Simulation summary

Within DFT-r2SCAN, Mg2Rh9Ir (P4/mmm, no. 123) is found to have a number of electrons in occupied 4d states per Rh atom of 8.3, a DOS-weighted average of E − EF over occupied Rh 4d states of -2.70 eV, a number of electrons in occupied 5d states per Ir atom of 7.8 and a DOS-weighted average of E − EF over occupied Ir 5d states of -3.78 eV.

Ag2TaV2S6 (P-1, no. 2) was studied in DFT-r2SCAN, where its number of electrons in occupied 4d states per Ag atom equals 9.8, its barycentre of the filled part of the Ag 4d band referenced to the valence band edge Ev equals -4.20 eV, its number of electrons in occupied 5d states per Ta atom equals 3.6, its number of electrons in occupied 3d states per V atom equals 3.7, its barycentre of the filled part of the V 3d band referenced to the valence band edge Ev equals -1.99 eV and its number of electrons in occupied 3p states per S atom equals 4.7.

Within DFT-r2SCAN, Sr2Ni3PdAs4 (P-4m2, no. 115) is found to have a number of electrons in occupied 3d states per Ni atom of 8.9, a DOS-weighted average of E − EF over occupied Ni 3d states of -1.87 eV, a number of electrons in occupied 4d states per Pd atom of 9.3, a DOS-weighted average of E − EF over occupied Pd 4d states of -3.36 eV, a number of electrons in occupied 4s states per As atom of 1.7 and a DOS-weighted average of E − EF over occupied As 4s states of -11.39 eV.

ZnBeGe2N4 (I-4) was studied in DFT-r2SCAN, where its number of electrons in occupied 3d states per Zn atom equals 9.9, its barycentre of the filled part of the Zn 3d band referenced to the valence band edge Ev equals -5.17 eV, its number of electrons in occupied 4s states per Ge atom equals 0.9, its barycentre of the filled part of the Ge 4s band referenced to the valence band edge Ev equals -9.68 eV, its number of electrons in occupied 4p states per Ge atom equals 1.2 and its barycentre of the filled part of the Ge 4p band referenced to the valence band edge Ev equals -4.33 eV.

Li2LaCeF8 (I-4) was studied in r²SCAN+U, where its number of electrons in occupied 5d states per La atom equals 0.9, its barycentre of the filled part of the La 5d band referenced to the valence band edge Ev equals -6.22 eV, its number of electrons in occupied 4f states per La atom equals 0.2, its barycentre of the filled part of the La 4f band referenced to the valence band edge Ev equals -5.46 eV, its number of electrons in occupied 5d states per Ce atom equals 0.9 and its barycentre of the filled part of the Ce 5d band referenced to the valence band edge Ev equals -6.23 eV.

Within r²SCAN+U+rVV10, Mn3In2F8 (C2/m) is found to have a number of electrons in occupied 3d states per Mn atom of 5.1, a barycentre of the filled part of the Mn 3d band referenced to the valence band edge Ev of -2.32 eV, a number of electrons in occupied 5s states per In atom of 1.8, a barycentre of the filled part of the In 5s band referenced to the valence band edge Ev of -1.50 eV, a number of electrons in occupied 5p states per In atom of 0.5 and a barycentre of the filled part of the In 5p band referenced to the valence band edge Ev of -3.30 eV.

Within r²SCAN+U+rVV10, KBiCuCl6 (C2, no. 5) is found to have a number of electrons in occupied 3p states per K atom of 6.0, a barycentre of the filled part of the K 3p band referenced to the valence band edge Ev of -11.60 eV, a number of electrons in occupied 6s states per Bi atom of 2.0, a barycentre of the filled part of the Bi 6s band referenced to the valence band edge Ev of -8.73 eV, a number of electrons in occupied 6p states per Bi atom of 1.8 and a number of electrons in occupied 3d states per Cu atom of 9.3.

Within r²SCAN+rVV10, NaTl2AsCl6 (R-3) is found to have a number of electrons in occupied 3p states per Cl atom of 5.4 and a barycentre of the filled part of the Cl 3p band referenced to the valence band edge Ev of -1.97 eV.